DFT results

orthorhombic Cd4HgMg2Te8Zn (Imm2, #44) was studied in DFT (PBE), where its mean distance from Hg to its 4 nearest neighbours equals 2.871 Å.
An atomically thin sheet of trigonal SeTeTi (P3m1, #156) (3 layers) was studied in rev-vdW-DF2, where its density of states within about 0.2 eV of the Fermi level equals 0.385 states/eV per atom.